First-principles data

compound; space group; theory; calculated electronic band gap [eV]
Ti5In; P-62m; DFT-r2SCAN; 0.0